Compound & Symmetry & Case & Theory & Result & experimental value \\
\hline
Hg1 S2 Zn1 & No. 156 & - & PBE+D3(BJ) & elastic constant C13 45.67 GPa; elastic constant C33 124.1 GPa; elastic constant C44 18.28 GPa; Poisson's ratio (Hill average) 0.352; longitudinal speed of sound in a polycrystal 3.869 km/s; transverse speed of sound in a polycrystal 1.850 km/s & - \\
Na2Li2TeSe & R3m & - & DFT-LDA & elastic constant C13 20.46 GPa; elastic constant C33 46.30 GPa; elastic constant C44 15.13 GPa & - \\
In2GaAlS6 & P-6m2 & - & r2SCAN meta-GGA & elastic constant C13 49.40 GPa; elastic constant C33 154.6 GPa; elastic constant C44 44.47 GPa; Poisson's ratio (Hill average) 0.330; longitudinal speed of sound in a polycrystal 5.599 km/s; transverse speed of sound in a polycrystal 2.821 km/s & - \\
Hg1 Mg1 Se1 Te1 & No. 123 & - & DFT-LDA & elastic constant C13 39.73 GPa; elastic constant C33 97.82 GPa; elastic constant C44 22.46 GPa; Poisson's ratio (Hill average) 0.299; longitudinal speed of sound in a polycrystal 3.748 km/s; transverse speed of sound in a polycrystal 2.006 km/s & - \\
Cd1 Mg2 Te4 Zn1 & No. 156 & - & GGA-PBEsol & elastic constant C13 26.99 GPa; elastic constant C33 70.35 GPa; elastic constant C44 10.92 GPa; Poisson's ratio (Hill average) 0.348; longitudinal speed of sound in a polycrystal 3.497 km/s; transverse speed of sound in a polycrystal 1.688 km/s & - \\
Ag1 Cl2 Li1 & No. 166 & - & DFT-LDA & elastic constant C13 43.55 GPa; elastic constant C33 72.59 GPa; elastic constant C44 18.91 GPa & - \\
zinc silicon nitride (ZnSiN$_{2}$) & No. 156 & - & vdW-DF-cx & elastic constant C13 81.64 GPa; elastic constant C33 387.9 GPa; elastic constant C44 69.75 GPa; Poisson's ratio (Hill average) 0.276; longitudinal speed of sound in a polycrystal 7.914 km/s; transverse speed of sound in a polycrystal 4.401 km/s & - \\
InGaS2 & R3m & - & PBE+D3 & elastic constant C13 13.08 GPa; elastic constant C33 36.75 GPa; elastic constant C44 11.31 GPa & - \\
Ge1 O2 Pb1 & No. 99 & - & rev-vdW-DF2 & elastic constant C13 17.52 GPa; elastic constant C33 40.65 GPa; elastic constant C44 18.86 GPa; Poisson's ratio (Hill average) 0.299 & - \\
MgCdZnS3 & P3m1 & - & GGA-PBEsol & elastic constant C13 43.80 GPa; elastic constant C33 110.3 GPa; elastic constant C44 17.50 GPa; Poisson's ratio (Hill average) 0.352; longitudinal speed of sound in a polycrystal 4.983 km/s; transverse speed of sound in a polycrystal 2.379 km/s & - \\
Al3 As1 P2 & No. 156 & - & PBE+D3(BJ) & elastic constant C13 43.96 GPa; elastic constant C33 161.4 GPa; elastic constant C44 39.19 GPa; Poisson's ratio (Hill average) 0.272; Vickers hardness (empirical estimate) 6.745 GPa; longitudinal speed of sound in a polycrystal 7.070 km/s & - \\
Hf1 Sc3 & No. 187 & - & DFT-LDA & elastic constant C13 43.14 GPa; elastic constant C33 127.9 GPa; elastic constant C44 35.89 GPa; Poisson's ratio (Hill average) 0.274; longitudinal speed of sound in a polycrystal 4.632 km/s; transverse speed of sound in a polycrystal 2.586 km/s & - \\
Zn4SSe2Te & I-4 & - & GGA-PBE & elastic constant C13 44.17 GPa; elastic constant C33 77.68 GPa; elastic constant C44 36.27 GPa & - \\
Au3 Cs1 Se2 & No. 164 & on the lattice of CsAu3S2 & GGA-PBEsol & elastic constant C13 14.57 GPa; elastic constant C33 15.42 GPa; elastic constant C44 14.13 GPa; Poisson's ratio (Hill average) 0.302; longitudinal speed of sound in a polycrystal 1.802 km/s; transverse speed of sound in a polycrystal 0.959 km/s & - \\
C2 Ti1 W1 & No. 123 & - & revPBE & elastic constant C13 114.2 GPa; elastic constant C33 728.8 GPa; elastic constant C44 185.6 GPa; Poisson's ratio (Hill average) 0.217; longitudinal speed of sound in a polycrystal 7.631 km/s; transverse speed of sound in a polycrystal 4.588 km/s & - \\
beta-nickel monoaluminide & - & - & DFT-LDA & elastic constant C13 164.1 GPa; elastic constant C33 238.8 GPa; elastic constant C44 135.1 GPa & C44 = 112 GPa (B2, single crystal, 298 K) \\
Ag1 Br1 Cl1 Li1 & No. 123 & - & PBE+D3 & elastic constant C13 27.58 GPa; elastic constant C33 62.89 GPa; elastic constant C44 11.23 GPa & - \\
Ge1 Mg2 O6 Si1 & No. 146 & - & GGA-PBE & elastic constant C13 70.43 GPa; elastic constant C33 300.6 GPa; elastic constant C44 82.40 GPa; Poisson's ratio (Hill average) 0.254; longitudinal speed of sound in a polycrystal 8.565 km/s; transverse speed of sound in a polycrystal 4.921 km/s & - \\
As2 Ga3 P1 & No. 119 & - & DFT-LDA & elastic constant C13 55.68 GPa; elastic constant C33 124.7 GPa; elastic constant C44 61.90 GPa; Poisson's ratio (Hill average) 0.241; Vickers hardness (empirical estimate) 7.427 GPa; longitudinal speed of sound in a polycrystal 5.342 km/s & - \\
Mo3 S8 W1 & No. 187 & - & rVV10 & elastic constant C13 12.97 GPa; elastic constant C33 56.81 GPa; elastic constant C44 13.91 GPa; Poisson's ratio (Hill average) 0.240 & - \\
As1 I1 Mg1 Zn1 & No. 156 & - & GGA-PBEsol & elastic constant C13 10.97 GPa; elastic constant C33 38.53 GPa; elastic constant C44 5.58 GPa; Poisson's ratio (Hill average) 0.358; longitudinal speed of sound in a polycrystal 3.120 km/s; transverse speed of sound in a polycrystal 1.466 km/s & - \\
Ga3 In1 Se4 & No. 156 & - & PBE+D3(BJ) & elastic constant C13 11.70 GPa; elastic constant C33 36.53 GPa; elastic constant C44 10.16 GPa; Poisson's ratio (Hill average) 0.251 & - \\
Hf1 Mo1 N2 & No. 187 & - & GGA-PBE & elastic constant C13 206.9 GPa; elastic constant C33 446.5 GPa; elastic constant C44 105.5 GPa; Poisson's ratio (Hill average) 0.314; longitudinal speed of sound in a polycrystal 6.233 km/s; transverse speed of sound in a polycrystal 3.245 km/s & - \\
Al1 La1 O4 Pb1 & No. 107 & - & GGA-PBEsol & elastic constant C13 120.0 GPa; elastic constant C33 222.8 GPa; elastic constant C44 46.76 GPa; Poisson's ratio (Hill average) 0.325; longitudinal speed of sound in a polycrystal 5.434 km/s; transverse speed of sound in a polycrystal 2.765 km/s & - \\
C2 Si1 Sn1 & No. 160 & - & GGA-PBEsol & elastic constant C13 65.35 GPa; elastic constant C33 401.6 GPa; elastic constant C44 99.54 GPa & - \\
C1 Hf1 N1 Zr1 & No. 156 & - & GGA-PBEsol & elastic constant C13 110.3 GPa; elastic constant C33 552.3 GPa; elastic constant C44 130.8 GPa; Poisson's ratio (Hill average) 0.240; longitudinal speed of sound in a polycrystal 6.747 km/s; transverse speed of sound in a polycrystal 3.947 km/s & - \\
hcp metallic silver & No. 194 & - & GGA-PBE & elastic constant C13 59.07 GPa; elastic constant C33 145.7 GPa; elastic constant C44 21.82 GPa & - \\
Bi1 O6 Pb1 Sb1 & No. 149 & - & GGA-PBE & elastic constant C13 45.13 GPa; elastic constant C33 79.09 GPa; elastic constant C44 32.28 GPa; Poisson's ratio (Hill average) 0.301; longitudinal speed of sound in a polycrystal 4.179 km/s; transverse speed of sound in a polycrystal 2.231 km/s & - \\
N2 Nb1 Ti1 & No. 123 & - & r2SCAN meta-GGA & elastic constant C13 147.3 GPa; elastic constant C33 656.9 GPa; elastic constant C44 126.1 GPa; Poisson's ratio (Hill average) 0.275; longitudinal speed of sound in a polycrystal 8.823 km/s; transverse speed of sound in a polycrystal 4.912 km/s & - \\
infinite-layer CaCuO$_{2}$ & - & - & GGA-PBEsol & elastic constant C13 34.44 GPa; elastic constant C33 191.6 GPa; elastic constant C44 39.36 GPa; Poisson's ratio (Hill average) 0.275; longitudinal speed of sound in a polycrystal 6.859 km/s; transverse speed of sound in a polycrystal 3.821 km/s & - \\
Be4 Cd1 S3 Se2 & No. 160 & - & GGA-PBEsol & elastic constant C13 41.93 GPa; elastic constant C33 183.5 GPa; elastic constant C44 35.50 GPa; Poisson's ratio (Hill average) 0.268; longitudinal speed of sound in a polycrystal 5.904 km/s; transverse speed of sound in a polycrystal 3.323 km/s & - \\
Al2AsSb & P-4m2 & - & r2SCAN meta-GGA & elastic constant C13 46.90 GPa; elastic constant C33 99.58 GPa; elastic constant C44 47.97 GPa; Poisson's ratio (Hill average) 0.254; Vickers hardness (empirical estimate) 5.717 GPa; longitudinal speed of sound in a polycrystal 5.367 km/s & - \\